Relaxed structures from a DFT study of In on Al's site at the As core of the 30° Shockley partial in AlAs (F-43m)

They can include metastable forms and reference structures, such as a clean host or a free molecule. Learned potentials proposed many of the starting structures, and made any amorphous part.

The defect in the dipole's cell (Al287As288In), relaxed in r2SCAN:
576
Lattice="21.4726 -19.6914 0.9582 20.3661 19.6914 -0.876 0 0 16.0645" pbc="T T T"
As 12.512 9.422 -0.377
Al 14.849 10.232 -0.254
Al 28.742 10.204 -0.311
As 17.218 6.146 -0.206
As 24.176 6.121 -0.176
Al 26.487 6.928 -0.231
Al 19.542 6.953 -0.173
As 19.511 9.41 -0.186
As 26.442 9.379 -0.233
Al 21.831 10.223 -0.181
As 14.875 12.694 -0.228
Al 17.208 13.51 -0.153
Al 24.139 13.499 -0.175
Al 24.253 3.667 -0.12
As 21.827 12.682 -0.145
As 17.275 15.97 -0.063
As 24.17 15.959 -0.099
Al 15.246 0.43 0.037
Al 22.067 0.397 0.027
Al 19.607 16.806 -0.041
As 13.001 -0.438 0.124
Al 26.909 -2.861 0.223
Al 13.035 -2.897 0.28
As 29.342 -6.949 0.382
As 31.692 -3.596 0.37
In 10.75 -6.362 0.452
Al 31.671 -6.08 0.473
As 10.785 -3.793 0.474
As 8.258 -7.062 0.601
Al 6.1 -2.896 0.712
Al 34.047 -2.819 0.827
As 6.148 -0.422 0.85
Al 3.908 0.447 0.958
As 41.281 -0.423 1.065
Al 38.98 0.41 1.129
As 34.212 -0.376 1.226
As 4.235 2.89 1.208
Al 6.592 3.697 1.274
As 6.652 6.156 1.374
Al 34.546 3.746 1.476
As 34.587 6.195 1.511
As 32.238 3.02 1.635
Al 8.999 6.941 1.554
Al 11.346 10.27 1.609
As 11.441 2.829 1.664
As 13.706 6.144 1.708
Al 29.954 7.006 1.659
As 29.938 9.455 1.676
As 9.588 -0.585 1.758
Al 13.764 3.686 1.783
Al 27.724 3.68 1.828
As 20.704 6.132 1.843
As 27.662 6.141 1.77
Al 23.022 6.944 1.833
Al 16.039 6.957 1.79
As 16.021 9.416 1.767
As 22.986 9.402 1.824
Al 18.349 10.229 1.821
Al 25.3 10.214 1.785
As 25.27 12.672 1.827
As 30.08 -0.429 1.919
As 18.457 2.862 1.891
As 25.419 2.857 1.893
Al 20.776 3.675 1.903
As 18.361 12.689 1.857
Al 20.683 13.509 1.875
Al 23.058 16.804 1.937
As 23.255 -0.422 2.037
Al 25.562 0.401 2.003
As 20.739 15.97 1.96
As 16.306 -0.413 2.1
Al 11.786 0.414 2.053
Al 18.609 0.409 2.053
As 18.761 -16.818 2.208
Al 21.075 -15.986 2.17
As 21.145 -13.526 2.247
Al 21.143 -6.148 2.249
As 21.081 -3.691 2.18
Al 16.442 -2.871 2.211
Al 23.399 -2.875 2.182
Al 16.528 -12.692 2.308
Al 23.467 -12.706 2.255
As 16.533 -10.236 2.332
As 23.493 -10.245 2.282
Al 18.847 -9.422 2.286
Al 25.819 -9.428 2.325
As 18.828 -6.964 2.267
As 25.813 -6.968 2.296
As 14.143 -3.705 2.308
As 28.099 -3.688 2.271
Al 30.422 -2.83 2.306
Al 32.213 0.668 2.302
Al 14.213 -6.164 2.367
Al 28.141 -6.145 2.366
Al 9.557 -2.985 2.408
As 30.496 -10.273 2.468
Al 11.906 -9.48 2.484
As 32.84 -6.944 2.513
As 11.953 -7.048 2.622
Al 7.203 -6.202 2.636
Al 35.183 -6.157 2.728
As 7.253 -3.75 2.67
Al 7.493 0.432 2.738
As 35.241 -3.697 2.815
Al 37.594 -2.886 2.91
As 2.843 -0.422 2.976
Al 0.551 0.42 3.034
As 37.82 -0.432 3.115
Al 35.518 0.371 3.215
As 7.814 2.838 3.268
As 35.667 2.853 3.444
Al 33.439 6.977 3.548
Al 10.187 3.598 3.606
As 10.181 6.081 3.591
As 12.512 9.419 3.64
Al 31.143 3.821 3.676
As 31.103 6.255 3.663
Al 12.51 6.944 3.694
Al 28.778 10.245 3.701
As 14.942 2.858 3.83
As 28.888 2.858 3.825
As 17.21 6.134 3.812
As 24.191 6.135 3.838
Al 19.537 6.948 3.845
Al 26.502 6.957 3.782
As 19.511 9.407 3.83
As 26.47 9.415 3.781
Al 14.846 10.236 3.764
Al 21.832 10.225 3.837
As 14.866 12.7 3.791
Al 24.146 13.509 3.849
As 21.948 2.858 3.919
Al 17.275 3.676 3.881
Al 24.256 3.677 3.894
As 21.833 12.687 3.875
Al 17.2 13.511 3.867
As 24.215 15.975 3.916
As 26.688 -0.422 4.046
Al 22.095 0.403 4.034
Al 28.993 0.38 3.964
As 17.258 15.97 3.962
Al 19.588 16.803 3.98
As 19.796 -0.418 4.053
Al 15.083 0.41 4.075
As 22.223 -16.81 4.172
Al 17.602 -15.997 4.23
Al 24.552 -15.98 4.182
As 17.612 -3.696 4.214
As 24.576 -3.696 4.213
Al 19.918 -2.873 4.18
Al 26.899 -2.868 4.247
As 12.745 -0.426 4.188
As 17.671 -13.531 4.3
As 24.628 -13.52 4.266
Al 19.985 -12.707 4.262
Al 26.959 -12.703 4.331
As 20.004 -10.245 4.29
As 26.996 -10.238 4.346
Al 22.324 -9.426 4.287
As 22.31 -6.967 4.266
Al 17.682 -6.153 4.286
Al 24.634 -6.153 4.29
Al 12.958 -2.881 4.301
Al 15.381 -9.433 4.355
As 15.381 -6.977 4.355
As 29.346 -6.944 4.398
As 31.707 -3.587 4.381
As 13.082 -10.277 4.456
Al 29.332 -9.42 4.451
Al 10.685 -6.143 4.521
Al 31.676 -6.076 4.487
As 10.643 -3.651 4.503
As 8.39 -6.991 4.612
Al 6.171 -2.894 4.724
Al 34.085 -2.851 4.829
As 6.436 -0.428 4.817
Al 4.094 0.416 4.945
Al 32.283 0.666 4.891
As 41.215 -0.424 5.095
Al 38.918 0.412 5.166
As 4.266 2.873 5.215
As 34.423 -0.444 5.259
Al 6.611 3.684 5.274
As 6.662 6.147 5.379
Al 34.572 3.744 5.48
As 34.601 6.19 5.536
Al 9.003 6.94 5.564
Al 11.346 10.271 5.624
As 11.394 2.791 5.704
As 32.281 2.997 5.655
As 13.693 6.122 5.728
Al 29.95 7.016 5.687
As 29.936 9.46 5.697
Al 13.739 3.656 5.808
Al 27.715 3.686 5.817
As 27.658 6.147 5.783
Al 16.029 6.945 5.805
Al 23.026 6.945 5.847
As 16.016 9.407 5.78
As 22.99 9.403 5.839
Al 18.346 10.224 5.835
Al 25.305 10.214 5.8
As 25.289 12.669 5.838
As 18.463 2.861 5.904
As 25.412 2.86 5.906
Al 20.78 3.676 5.917
As 20.708 6.133 5.858
As 18.36 12.684 5.87
Al 20.681 13.509 5.889
Al 23.062 16.81 5.939
As 30.277 -0.363 5.961
Al 18.623 0.408 6.036
Al 25.53 0.403 6.034
As 20.744 15.97 5.966
As 16.325 -0.422 6.052
As 23.232 -0.423 6.066
As 18.747 -16.818 6.225
Al 21.064 -15.985 6.188
As 21.08 -3.692 6.203
Al 16.441 -2.878 6.208
Al 23.395 -2.876 6.202
As 21.141 -13.525 6.263
Al 16.537 -12.691 6.325
Al 23.462 -12.698 6.272
As 23.495 -10.238 6.298
Al 18.852 -9.422 6.306
Al 25.822 -9.421 6.344
As 18.836 -6.965 6.295
As 25.824 -6.958 6.312
Al 21.149 -6.149 6.272
As 14.142 -3.715 6.284
As 28.124 -3.666 6.283
Al 30.453 -2.793 6.319
Al 11.655 0.392 6.271
As 16.54 -10.236 6.355
Al 11.897 -9.461 6.45
Al 14.191 -6.172 6.351
Al 28.153 -6.13 6.381
As 30.497 -10.274 6.482
As 11.888 -7.012 6.457
As 32.836 -6.943 6.53
Al 7.231 -6.217 6.645
Al 9.534 -3.008 6.636
As 7.229 -3.769 6.724
Al 35.178 -6.156 6.754
As 35.227 -3.696 6.858
Al 37.579 -2.88 6.938
As 2.871 -0.414 6.921
Al 0.572 0.42 7.002
Al 7.366 0.444 6.96
As 37.771 -0.422 7.174
As 9.538 -0.602 7.257
Al 35.469 0.427 7.304
As 7.779 2.864 7.304
As 35.669 2.883 7.474
Al 10.165 3.613 7.636
As 10.172 6.091 7.609
Al 33.43 6.997 7.554
Al 31.123 3.758 7.666
As 31.113 6.21 7.668
Al 12.506 6.946 7.709
As 12.511 9.421 7.655
Al 28.769 10.236 7.72
As 14.965 2.859 7.843
As 28.854 2.885 7.83
As 17.216 6.142 7.826
Al 26.499 6.946 7.801
As 19.512 9.409 7.846
As 26.465 9.403 7.799
Al 14.848 10.231 7.778
As 14.873 12.693 7.804
Al 29.029 0.435 7.913
As 21.945 2.856 7.938
Al 17.285 3.687 7.893
Al 24.257 3.675 7.912
As 24.186 6.132 7.856
Al 19.541 6.952 7.859
Al 21.833 10.223 7.851
As 21.831 12.682 7.888
Al 17.204 13.51 7.88
Al 24.145 13.499 7.857
As 24.169 15.958 7.934
As 26.728 -0.411 8.032
As 17.274 15.969 7.969
Al 19.606 16.806 7.992
As 19.759 -0.416 8.077
Al 15.238 0.416 8.069
Al 22.068 0.4 8.059
As 22.229 -16.811 8.179
Al 24.559 -15.983 8.185
As 17.592 -3.69 8.231
As 24.587 -3.689 8.226
Al 19.903 -2.871 8.196
As 12.993 -0.46 8.157
Al 17.61 -15.992 8.255
As 17.676 -13.529 8.319
As 24.63 -13.523 8.274
Al 19.989 -12.706 8.281
Al 26.965 -12.714 8.341
As 20.012 -10.245 8.307
Al 22.33 -9.425 8.305
As 22.322 -6.965 8.283
Al 17.659 -6.149 8.295
Al 24.643 -6.147 8.306
Al 13.015 -2.925 8.312
Al 26.911 -2.86 8.255
As 26.997 -10.247 8.361
Al 15.369 -9.428 8.368
As 15.346 -6.969 8.359
As 29.342 -6.95 8.415
As 31.692 -3.597 8.402
As 13.054 -10.238 8.456
Al 29.33 -9.425 8.466
Al 10.743 -6.31 8.495
Al 31.671 -6.08 8.506
As 10.778 -3.897 8.503
As 8.399 -7.013 8.628
Al 6.101 -2.899 8.745
Al 34.047 -2.821 8.859
As 6.15 -0.425 8.884
Al 3.91 0.446 8.991
As 41.28 -0.422 9.098
Al 38.98 0.409 9.162
As 4.237 2.889 9.24
As 34.212 -0.378 9.259
Al 6.596 3.691 9.306
As 6.653 6.151 9.406
Al 34.549 3.739 9.506
As 34.593 6.186 9.538
Al 8.999 6.94 9.586
Al 11.346 10.269 9.641
As 11.439 2.821 9.696
As 32.238 3.019 9.667
As 13.705 6.141 9.74
Al 29.956 7.007 9.69
As 29.939 9.454 9.709
As 9.597 -0.611 9.789
Al 13.763 3.682 9.815
As 27.663 6.144 9.802
Al 16.038 6.955 9.821
As 16.02 9.415 9.798
Al 25.306 10.218 9.815
As 25.295 12.675 9.848
As 18.457 2.862 9.923
As 25.42 2.859 9.925
Al 20.776 3.677 9.934
Al 27.724 3.682 9.86
As 20.707 6.133 9.874
Al 23.025 6.947 9.864
As 22.991 9.405 9.855
Al 18.348 10.229 9.852
As 18.358 12.688 9.888
Al 20.679 13.51 9.903
As 30.08 -0.429 9.951
Al 25.562 0.403 10.035
As 20.738 15.97 9.992
Al 23.057 16.805 9.969
As 16.305 -0.415 10.132
As 23.256 -0.42 10.069
Al 11.787 0.406 10.086
Al 18.608 0.409 10.085
As 18.762 -16.819 10.242
Al 21.075 -15.987 10.203
As 21.083 -3.691 10.211
Al 16.44 -2.872 10.241
Al 23.4 -2.874 10.214
As 21.145 -13.527 10.28
Al 16.532 -12.695 10.338
Al 23.467 -12.706 10.288
As 23.494 -10.246 10.315
Al 18.851 -9.423 10.316
As 18.837 -6.966 10.294
As 25.815 -6.968 10.329
Al 21.149 -6.147 10.28
As 14.141 -3.707 10.339
As 28.099 -3.688 10.303
Al 30.422 -2.83 10.339
Al 32.213 0.667 10.335
As 16.539 -10.239 10.36
Al 25.82 -9.428 10.358
Al 14.188 -6.166 10.377
Al 28.142 -6.145 10.399
Al 9.564 -3.013 10.429
As 30.495 -10.274 10.5
Al 11.897 -9.458 10.492
As 11.887 -7.008 10.51
As 32.839 -6.944 10.545
Al 7.237 -6.205 10.648
As 7.253 -3.753 10.703
Al 35.182 -6.158 10.761
As 35.24 -3.698 10.848
Al 7.5 0.419 10.77
Al 37.593 -2.886 10.943
As 2.842 -0.422 11.007
As 37.82 -0.432 11.147
Al 0.55 0.42 11.066
Al 35.518 0.371 11.248
As 7.818 2.829 11.299
As 35.667 2.853 11.478
Al 10.188 3.597 11.637
As 10.181 6.08 11.622
Al 33.439 6.975 11.564
Al 31.143 3.821 11.707
As 31.103 6.255 11.694
Al 12.511 6.944 11.725
As 12.512 9.419 11.672
Al 28.779 10.245 11.732
As 17.21 6.134 11.844
Al 26.503 6.957 11.814
As 26.47 9.415 11.813
Al 14.846 10.236 11.795
As 14.866 12.7 11.823
As 14.943 2.859 11.863
As 28.888 2.858 11.856
Al 17.276 3.676 11.913
Al 24.257 3.677 11.926
As 24.191 6.136 11.87
Al 19.537 6.948 11.876
As 19.511 9.407 11.861
Al 21.832 10.225 11.866
As 21.833 12.687 11.898
Al 17.199 13.511 11.899
Al 24.145 13.509 11.864
As 24.216 15.975 11.946
Al 28.993 0.38 11.996
As 21.948 2.858 11.951
As 17.258 15.971 11.994
Al 19.588 16.804 12.012
As 19.796 -0.418 12.085
As 26.688 -0.421 12.077
Al 15.084 0.411 12.108
Al 22.095 0.404 12.066
As 22.223 -16.81 12.205
Al 24.552 -15.98 12.214
As 17.612 -3.695 12.244
As 24.576 -3.696 12.245
Al 19.917 -2.873 12.211
As 12.746 -0.426 12.223
Al 17.601 -15.997 12.263
As 17.67 -13.531 12.333
As 24.628 -13.521 12.299
Al 19.984 -12.707 12.295
As 20.004 -10.245 12.323
Al 22.324 -9.426 12.319
As 22.31 -6.967 12.299
Al 17.682 -6.152 12.301
Al 24.634 -6.152 12.323
Al 12.959 -2.881 12.332
Al 26.899 -2.868 12.279
Al 26.96 -12.703 12.362
As 26.996 -10.239 12.379
Al 15.383 -9.434 12.379
As 15.381 -6.979 12.356
As 29.346 -6.945 12.431
As 31.707 -3.587 12.414
As 13.083 -10.279 12.455
Al 29.332 -9.42 12.484
Al 10.687 -6.146 12.483
Al 31.676 -6.076 12.52
As 10.645 -3.654 12.533
As 8.393 -6.991 12.644
Al 6.173 -2.896 12.757
As 6.435 -0.429 12.85
Al 34.085 -2.85 12.862
Al 32.283 0.666 12.924
Al 4.094 0.415 12.976
As 41.214 -0.423 13.127
Al 38.918 0.413 13.198
As 4.267 2.873 13.247
As 34.423 -0.443 13.293
Al 6.612 3.684 13.303
As 6.663 6.147 13.409
Al 34.57 3.751 13.511
As 34.595 6.199 13.563
Al 9.004 6.94 13.595
As 11.396 2.798 13.736
As 32.281 2.998 13.687
Al 29.949 7.016 13.719
As 29.936 9.462 13.73
Al 11.346 10.271 13.656
Al 13.741 3.661 13.84
Al 27.714 3.684 13.848
As 13.694 6.125 13.76
As 27.657 6.145 13.815
Al 16.03 6.948 13.837
As 16.017 9.409 13.812
Al 25.299 10.21 13.83
As 18.463 2.862 13.936
As 25.411 2.858 13.938
Al 20.78 3.676 13.949
As 20.706 6.132 13.889
Al 23.024 6.943 13.878
As 22.985 9.4 13.87
Al 18.347 10.225 13.867
As 18.362 12.685 13.901
As 25.265 12.667 13.859
Al 20.684 13.509 13.917
As 30.277 -0.363 13.993
As 20.745 15.97 13.997
Al 23.063 16.809 13.97
As 16.327 -0.418 14.085
As 23.231 -0.425 14.097
Al 18.624 0.409 14.068
Al 25.529 0.401 14.066
Al 21.064 -15.985 14.22
As 21.078 -3.693 14.234
Al 16.442 -2.875 14.239
Al 23.394 -2.877 14.234
As 18.746 -16.816 14.258
As 21.14 -13.524 14.296
Al 23.462 -12.698 14.305
As 23.493 -10.238 14.331
Al 18.848 -9.42 14.337
As 11.959 -7.061 14.339
As 18.825 -6.963 14.322
As 25.822 -6.959 14.345
Al 21.141 -6.149 14.302
As 14.144 -3.712 14.316
As 28.124 -3.666 14.316
Al 11.657 0.401 14.304
Al 16.534 -12.689 14.356
As 16.535 -10.233 14.386
Al 25.822 -9.421 14.376
Al 14.226 -6.169 14.36
Al 28.152 -6.13 14.414
Al 30.452 -2.793 14.351
As 30.497 -10.274 14.513
Al 11.907 -9.492 14.457
As 32.837 -6.942 14.562
Al 7.2 -6.215 14.659
Al 9.531 -2.983 14.659
Al 35.179 -6.156 14.787
As 7.233 -3.768 14.757
As 35.227 -3.695 14.89
Al 37.579 -2.878 14.971
As 2.87 -0.414 14.952
Al 0.572 0.42 15.034
Al 7.359 0.457 14.992
As 37.769 -0.42 15.207
As 9.532 -0.578 15.286
Al 35.468 0.432 15.337
As 7.776 2.873 15.337
As 35.666 2.89 15.506
As 10.173 6.094 15.641
Al 33.427 7.002 15.587
Al 10.164 3.617 15.668
Al 31.122 3.759 15.699
As 31.111 6.212 15.701
Al 12.507 6.948 15.742
Al 29.028 0.434 15.946
As 14.97 2.87 15.875
As 28.854 2.884 15.863
Al 17.29 3.693 15.925
As 21.942 2.851 15.97
As 19.757 -0.417 16.11
As 26.727 -0.412 16.064
As 22.229 -16.811 16.211
Al 24.559 -15.982 16.217
Al 19.902 -2.872 16.229
Al 17.608 -15.989 16.287
As 24.63 -13.523 16.305
Al 19.986 -12.704 16.314
As 20.007 -10.243 16.34
Al 22.326 -9.424 16.337
As 22.315 -6.965 16.314
Al 17.654 -6.148 16.328
Al 24.638 -6.148 16.337
As 17.591 -3.69 16.263
As 24.585 -3.69 16.259
As 17.672 -13.525 16.352
Al 26.965 -12.713 16.371
As 26.997 -10.246 16.392
Al 15.366 -9.426 16.401
As 15.34 -6.967 16.393
As 13.05 -10.231 16.49
Al 29.33 -9.425 16.498
